DFT results

LAK on r²SCAN geometries predicts that an O atom (bonded to 2 In and 2 Zn; 1.79 Å from the defect) at interstitial H (charge +1; as a hydroxyl; nearest metals Zn at 2.4 Å, In at 2.8 Å, Zn at 2.8 Å, Zn at 2.8 Å and In at 2.9 Å) in amorphous oxide of In and Zn in the atomic ratio 1:5 (remark: such values missed their lab check; a learned potential made the glass; includes a lasting rearrangement of the glass) has a ¹⁷O C_Q of 2.80 MHz.
r2SCAN gives an O atom (of a hydroxyl; neighbours Zn at 2.01 Å (which has 4 O), Zn at 2.10 Å (4 O), Zn at 2.19 Å (4 O); H at 0.988 Å; 0.99 Å from the defect) at interstitial H (charge -1; as a hydroxyl; nearest metals Zn at 2.4 Å, Zn at 2.5 Å, Zn at 2.6 Å, In at 3.1 Å and Ga at 3.3 Å) in InGaZnO4 (amorphous, low density, 5.24 g/cm³) (remark: not checked against measurements; a learned potential made the glass; metals trap two of the electrons, and in HSE06 such forms are almost never as stable as charge +1; includes a lasting rearrangement of the glass; without the cell's charged background, about 0.2 eV higher per unit of positive charge; with the core hole its sign may differ) an initial-state ΔBE(O 1s) vs. the O mean in the defect-free film of 0.42 eV and an initial-state O 1s core-level binding energy shift relative to the same atom in the defect-free structure of 0.40 eV.
LDA predicts that Zr-doped SrTiO3 perovskite (1 Zr replacing Ti per 4 f.u.) ((001) film at +3% biaxial strain, space group P1, pseudocubic axes a ≤ b, single domain at 0 K and fixed strain) (remark: the same calculation in r2SCAN+rVV10 missed its lab check; a very soft mode makes the permittivity uncertain normal to the film; for one orientation of the dopants; the cell is polar, so this may be a frozen ferroelectric's response; omits the quantum motion that keeps real SrTiO3 non-polar) has a smallest principal component of the static permittivity tensor of 43.6, an intermediate principal value of the static permittivity tensor of 58.2 and a static relative permittivity ε_r (maximum principal value) of 102.
HSE06 on r²SCAN+rVV10 geometries predicts that the polar Pca2₁ phase of HfO2 with 3.12 cat.% Sr and compensating vacancies on 1.56% of O sites (clamped to the polar phase's (111) plane at +3% biaxial strain, in its own lowest orientation, one quasi-random Hf31SrO63 cell) (remark: not checked against measurements) has a highest occupied electronic level measured from that of the polar Pca2_1 film, with energies lined up at the anions of 0.00 eV and a ΔE_CBM vs polar Pca21 film (anion alignment) of 0.00 eV.
LAK on r²SCAN geometries predicts that an O atom (bonded to 2 Ga and 1 Zn; 2.76 Å from the defect) at an O vacancy (charge +2; the missing O was bonded to 1 In and 2 Ga; nearest metals Ga at 2.4 Å, In at 2.5 Å, Ga at 2.9 Å, Ga at 2.9 Å and Ga at 3.3 Å) in In-Ga-Zn oxide (amorphous, 1:4:1 metal atomic ratio) (remark: such values missed their lab check; a learned potential made the glass; the sign means little, as η is near 1) has a ¹⁷O C_Q of -4.50 MHz.
HSE06 predicts that V_O near the Al2O3/GaN(0001) interface (2.7 Å into the amorphous Al2O3 from interface 1, the Ga face, (0001), of GaN against Al2O3, at a site bonded to 3 Al, Fermi level at the VBM of GaN, against O2 molecules) (remark: one site in one model; a nearby site is lower; a lower state of another sort isn't counted; not checked against measurements) has an E_f (q = 0) of 6.31 eV.
r²SCAN-D4/SMD//B3LYP-D4 predicts that the H2O + Ga(OH)2(PH2)(H2O) reaction yielding PH3 + Ga(OH)3(H2O) in water (undissociated molecules at 1 mol/L in pure water, no explicit solvent) (remark: checked against only a few measurements) has a Gibbs free energy of reaction at 25 °C of -17.5 kJ mol⁻¹.
PBEsol + Boltzmann transport with a constant relaxation time predicts that L12 Pt3Ga (space group Pm-3m) (r2SCAN structure) (remark: the same calculation in r2SCAN missed its lab check on Hall coefficients for a constant mean free path; the lattice has imaginary phonons at 295 K in one or more functionals) has an ordinary R_H at 295 K (low-field limit, negative if electron-like) of 0.148 ×10⁻¹⁰ m³/C.